## Co2Ge [Pnma]
GGA-PBEsol results
bulk modulus: 213 GPa